Calculated properties

## bare GaAs(110) surface, surface Ga atom (bonded to 3 As, and to P of the adsorbate; 0.5 Å below the adsorbate-free surface's top heavy atom) beside intact adsorbed PH3, coverage 0.74 per nm²
PBEsol ΔSCF on r2SCAN+rVV10 geometries results
remark: its lab check passed, but had no case like this
Ga 2p3/2 relative binding energy (substrate line set to zero): 0.12 eV

## hydroxyl-terminated beta-Ga2O3 (010) surface carrying 5.8 OH/nm² at terminal sites and 5.8 OH/nm² at bridging sites, surface Ga atom (bonded to 4 O, and to S of the adsorbate; 1.9 Å below the adsorbate-free surface's top heavy atom) beside the adsorbed product of the step OH* + H2S → SH* + H2O, coverage 0.73 per nm²
HSE06 ΔSCF on r2SCAN+rVV10 geometries results
remark: its lab check passed, but had no case like this; the product may have lower forms
Ga 2p3/2 relative binding energy (substrate line set to zero): 0.05 eV

## OH-terminated amorphous InGaZnO4 (6.9 OH nm⁻²), Ga atom (in C2H6GaO; bonded to O and C, and to 2 O of the surface) of the adsorbed product of the step O-GaEt2* + H2O → O-GaEt(OH)* + C2H6 (earlier: GaEt3 binds at O-H and loses Et as C2H6), coverage 0.86 per nm²
r2SCAN ΔSCF on r2SCAN+rVV10 geometries results
remark: its lab check passed, but had no case like this; one small patch, and a learned potential made the glass; the surface is metastable, as it has a lower form; the product may have lower forms
Ga 2p3/2 relative binding energy (substrate line set to zero): 0.29 eV
initial-state term of ΔE_B(Ga 2p3/2) relative to the substrate line: 0.04 eV
Ga 2p3/2 final-state shift vs. the substrate line: 0.25 eV